DFT results

At the ωB97M-V/SMD//B3LYP-D4 level, intermediate 1 in the scission of the Si-N bond of SiCN (cluster model Si(CH3)(NH2)2-NHSiH3) by the H2F3⁻ anion in an aqueous medium (3 further explicit waters, etchant at 1 mol/L, associative path; at this point: adduct) shows a Wiberg bond order between the central Si and the leaving N of 0.74, an intrinsic atomic orbital (IAO) charge on the Si center of 1.70 e, a partial charge on the leaving nitrogen from intrinsic atomic orbital analysis of -1.16 e and a new-bond Si–F Wiberg index of 0.46.
At the ωB97M-V/SMD//B3LYP-D4 level, the reaction intermediate of Si-N bond cleavage by OH⁻ ions in water for Si(OH)3-NH2, a molecular cluster model of silicon nitride (6 further explicit waters, etchant at 1 mol/L, associative path; at this point: adduct) shows a Wiberg bond order between the central Si and the leaving N of 0.36, an intrinsic atomic orbital (IAO) charge on the Si center of 1.82 e and a partial charge on the leaving nitrogen from intrinsic atomic orbital analysis of -0.76 e.
According to ωB97M-V/SMD//B3LYP-D4, the first transition state in the aqueous cleavage of the Si-N bond of Si(CH3)2(NH2)-NHSiH3 (a cluster model of SiCN) by HF with H3PO4 (3 further explicit waters, etchant at 1 mol/L, its parts already together, associative path; at this point: Si-F forms and H transfer) has a Wiberg bond order between the central Si and the leaving N of 0.78, an intrinsic atomic orbital (IAO) charge on the Si center of 1.59 e, a partial charge on the leaving nitrogen from intrinsic atomic orbital analysis of -1.14 e and a Wiberg bond order (WBO) of the forming silicon–fluorine bond of 0.14.
According to ωB97M-V/SMD//B3LYP-D4, the first transition state in the aqueous cleavage of the Si-N bond of Si(NH2)2(OH)-N(SiH3)2 (a cluster model of silicon nitride) by HO2⁻ (keeping its O-O bond) (3 further explicit waters, etchant at 1 mol/L, associative path; at this point: Si-O forms) has a Wiberg bond order between the central Si and the leaving N of 0.69, an intrinsic atomic orbital (IAO) charge on the Si center of 1.73 e, a partial charge on the leaving nitrogen from intrinsic atomic orbital analysis of -1.33 e and a Wiberg bond order (WBO) of the forming silicon–oxygen bond of 0.13.
At the ωB97M-V/SMD//B3LYP-D4 level, the second transition state in the aqueous cleavage of the Si-N bond of Si(OSi(OH)3)(OH)2-NHSiH3 (a cluster model of nitride with silica on it) by water (helped by NH3) (3 further explicit waters, etchant at 1 mol/L, associative path; at this point: H transfer) shows a Wiberg bond order between the central Si and the leaving N of 0.52, an intrinsic atomic orbital (IAO) charge on the Si center of 1.83 e and a partial charge on the leaving nitrogen from intrinsic atomic orbital analysis of -1.07 e.
According to ωB97M-V/SMD//B3LYP-D4, the sixth intermediate in the aqueous cleavage of the Si-N bond of Si(NH2)3-NHSi(OH)3 (a cluster model of silicon nitride) by HF with H3O⁺ (3 further explicit waters, etchant at 1 mol/L, its parts already together, associative path; at this point: adduct) has a Wiberg bond order between the central Si and the leaving N of 0.45.
According to ωB97M-V/SMD//B3LYP-D4, TS4 of Si-N bond breaking in Si(NH2)3-NHSiH3 (SiN_x cluster model) by H2O with H3PO4 assistance in water (3 further explicit waters, etchant at 1 mol/L, associative path; at this point: H transfer) has a Wiberg bond order between the central Si and the leaving N of 0.45 and a partial charge on the leaving nitrogen from intrinsic atomic orbital analysis of -0.93 e.
At the ωB97M-V/SMD//B3LYP-D4 level, the fifth transition state in the aqueous cleavage of the Si-N bond of Si(NH2)2F-N(SiH3)2 (a cluster model of silicon nitride) by H3PO4 with H3O⁺ (3 further explicit waters, etchant at 1 mol/L, its parts already together, associative path; at this point: 2 H transfers) shows a Wiberg bond order between the central Si and the leaving N of 0.59, an intrinsic atomic orbital (IAO) charge on the Si center of 1.78 e and a partial charge on the leaving nitrogen from intrinsic atomic orbital analysis of -1.28 e.